| Formula | Symmetry | Case | Theory | Electronic density of states near the Fermi level (within about 0.4 eV) [states/eV per atom] |
|---|---|---|---|---|
| ScSe | P63/mmc | iodine substituting for selenium (I_Se) (site 1 of 2), 1/16 substitution | HSE06 | 0.399 |